r2SCAN meta-GGA predicts that HfTiIr2 in Cmcm has a real part of the relative permittivity at 633 nm of 4.0 and a dielectric loss factor ε″ at 633 nm wavelength of 23.
r2SCAN meta-GGA gives silver lead pyrophosphate in P-1 a computed E_g of 2.76 eV.
r2SCAN meta-GGA predicts that BaIrIn3 in Pnma has a ρ × λ (worst axis) of 32.1 ×10⁻¹⁶ Ω m².
r2SCAN meta-GGA gives LaCoAl4 in Pmma a NN Co–Al separation of 2.29 Å and a NN La–Co separation of 3.02 Å.
r2SCAN meta-GGA predicts that SrLaAuIn in F-43m has an intensity reflection coefficient at 450 nm of 51 %, an intensity reflection coefficient at 550 nm of 65 %, an intensity reflection coefficient at 633 nm of 59 % and an intensity reflection coefficient at 650 nm of 59 %.
r2SCAN+rVV10 gives Pb5SeS4 in C2/m an average Bader charge of Pb of 1.03 e, an average Bader charge of Se of -0.95 e and an average Bader charge of S of -1.05 e.
r2SCAN meta-GGA gives Ca2Ni16Zn in R3m a 3d orbital population per Ni atom (occupied states) of 8.9, an E_F-referenced center of mass of the occupied Ni 3d partial DOS of -2.09 eV, a 3d orbital population per Zn atom (occupied states) of 10 and an E_F-referenced center of mass of the occupied Zn 3d partial DOS of -7.46 eV.
r2SCAN meta-GGA gives RbCdRhF6 in Imma a formation energy from the elements of -2.31 eV atom⁻¹.
HSE06 hybrid DFT gives CdAl3(BO3)4 in R32 a computed E_g of 0.00 eV.
r2SCAN+rVV10 shifted to the HSE06 gap predicts that CsNaNbCl6 in P-31c has a refractive index at 589 nm (E ⊥ c) of 1.66 and a c-axis refractive index at 589 nm of 1.71.
r2SCAN meta-GGA predicts that Ru-99 Mossbauer data on Sc2Ru3Si5 in Ibam has a mean isomer shift δ with respect to metallic ruthenium of -0.24 mm/s.
r2SCAN meta-GGA gives Ta3Nb4W4 in C2/m a volume of 17.1 Å³ per atom.
r2SCAN meta-GGA predicts that V4MnRu5 in P4/mmm has a volume-specific absorption cross-section σ_abs/V of a small sphere in H₂O (400–700 nm) of 6.7 μm²/μm³ and a volume-specific absorption cross-section σ_abs/V of a small sphere in H₂O (700–1350 nm) of 2.9 μm²/μm³.
r2SCAN meta-GGA gives Pd5Au7 in C2/m a volume-specific absorption cross-section σ_abs/V of a small sphere in H₂O (400–700 nm) of 20 μm²/μm³ and a volume-specific absorption cross-section σ_abs/V of a small sphere in H₂O (700–1350 nm) of 4.8 μm²/μm³.
r2SCAN meta-GGA predicts that Sc5Al2Bi in I4/mcm has a plasma frequency ω_p of 1.84 eV, a Fermi-surface rms average of v_F of 2.12 ×10⁵ m/s, a resistivity–mean free path product (ρλ) of 33.2 ×10⁻¹⁶ Ω m², a ħω_p,min of 1.77 eV, a largest principal plasma frequency of 1.88 eV and a resistivity–mean free path product along the best axis of 32.1 ×10⁻¹⁶ Ω m².
r2SCAN meta-GGA predicts that Nb6VRh in I4/mmm has a DOS at E_F of 0.73 per eV per atom.